[r²SCAN] an O vacancy near the interface of orthorhombic Hf0.5Zr0.5O2(100) on amorphous SiO2, 0.6 Å into the amorphous SiO2 from interface 1, at a site bonded to 1 Hf + 1 Si, Fermi level at the VBM of orthorhombic Hf0.5Zr0.5O2, against O2 molecules (remark: one site in one model; includes a wider rearrangement of the stack; not converged with the cell's size; not checked against measurements): defect formation energy E_f for q = +2 = -1.41 eV
[rev-vdW-DF2] an adlayer of SiF on Ir(211), 1.09 nm² cell (remark: at best metastable in rev-vdW-DF2; a forced packing, past saturation): ΔE_f per adsorbate at θ = 12.8 nm⁻² (ref. HF(g), SiH₄(g), H₂(g)) = -2.57 eV
[r2SCAN+rVV10] polar o-HfO₂ with 6.25% of the cations replaced by Y and 1.56% of the O sites left vacant as compensation, biaxially strained (-1%) (111) film, one Hf₃₀Y₂O₆₃ special quasi-random supercell, monodomain state, direction 1 the long axis and direction 3 the polar axis, with P measured from fluorite (remark: not checked against measurements): clamped-film piezoelectric coefficient d33,f along the film normal = -2.29 pm/V
[HSE06-D3//r2SCAN+rVV10] NO precursor or reactant on an unpassivated monoclinic ZrO₂(1̄11) surface, undissociated, 0.75 molecules/nm² (remark: not checked against measurements): adsorption energy (negative if bound) = -0.43 eV
[rev-vdW-DF2] scission of chemisorbed SiBr into Br and Si adatoms on Si-terminated TaSi₂(101̄2) (remark: not checked against measurements): energy of reaction with all species adsorbed separately = -0.17 eV
[r2SCAN molecular dynamics] bare (211) face of Mo, recoil ejection of Mo from the surface, single trajectory, 7.444 eV recoil of the topmost Mo atom along the outward surface normal, 8 Mo–Mo bonds to the substrate, cell area 0.97 nm², T = 0 K: pull-back force on Mo at 14.89 fs = 3.93 eV/Å, pull-back force on Mo at 28.43 fs = 3.00 eV/Å, pull-back force on Mo at 47.36 fs = 2.11 eV/Å, pull-back force on Mo at 69.83 fs = 1.71 eV/Å, pull-back force on Mo at 92.15 fs = 1.33 eV/Å, pull-back force on Mo at 124.73 fs = 0.89 eV/Å
[HSE06] wurtzite GaN (P63mc), Cl on N's site (remark: a further charge may be stable): most positive stable charge state = 2 e, lowest charge state that is stable = 0.00 e
[r2SCAN with HSE06 band edges] Si2ON2 (Cmc21), interstitial Cl (remark: a lower state may be missing): most positive stable charge state = 1 e, lowest charge state that is stable = -1 e